Calculated properties

HgZn5O6 in C2/m by DFT (r2SCAN) (remark: doubtful: the gap is so narrow that the bands may be inverted) => reciprocal of the direction-averaged inverse hole effective mass 0.996 m0
HfSr2O3F2 in P4/nmm by DFT (r2SCAN) => reciprocal of the direction-averaged inverse hole effective mass 1.613 m0